DFT results

With the study of a defect (r2SCAN, along one configuration coordinate), we obtain for a Mg_In center in c-indium sesquioxide a defect emission linewidth (FWHM) at T = 300 K of 0.61 eV and a Huang–Rhys parameter S of the defect center of 23.7.